First-principles data

Within HSE06, a (010)-oriented orthorhombic SrAu2AgGe surface (Imm2) (t_film = 9.0 Å) is found to have a density of states within about 0.2 eV of the Fermi level of 0.334 states/eV per atom.
Within r2SCAN+rVV10, tetragonal NbCoSi (P4/nmm) is found to have a density of states within about 0.2 eV of the Fermi level of 0.452 states/eV per atom.
Within MGGAC, the (100) surface of HfTi2Si2 (P4/mbm) (10.3 Å film) is found to have a density of states within about 0.2 eV of the Fermi level of 0.760 states/eV per atom.
a (110)-oriented tetragonal TaWSi4 surface (P4/mmm) (t_film = 4.6 Å) was studied in r2SCAN+SOC, where its density of states within about 0.2 eV of the Fermi level equals 0.607 states/eV per atom.
A two-dimensional (2D) nanosheet of monoclinic ZrSnSe4 (C2/m) (2L) was studied in TM, where its density of states within about 0.2 eV of the Fermi level equals 0.217 states/eV per atom.
a (11-20)-oriented trigonal SrAl2H2 surface (P-3m1) (t_film = 6.8 Å) was studied in r²SCAN, where its density of states within about 0.2 eV of the Fermi level equals 0.501 states/eV per atom.
The (110) surface of Sc4AuSe3 (P2/c) (9.8 Å film) was studied in HLE17, where its density of states within about 0.2 eV of the Fermi level equals 0.839 states/eV per atom.
Within r2SCAN+SOC, a (11-20)-oriented trigonal SrLaAg2Ge2 surface (P-3m1) (t_film = 9.1 Å) is found to have a density of states within about 0.2 eV of the Fermi level of 0.638 states/eV per atom.